DFT results

PBEsol ΔSCF on r2SCAN+rVV10 geometries predicts that an N atom (in C6H19AlN3; bonded to H, 2 C and Al) of reacted Al(NMe2)3 (turned into C6H19AlN3 (with H from the slab, on Si)) on (2×1)-reconstructed Si(100) surface with each dimer atom capped by one H (coverage 0.85 per nm²) (remark: not checked against measurements; other products may be lower) has a ΔEB(N 1s) relative to N bonded to 2 C and Al in Al(NMe2)3(g) of 1.95 eV.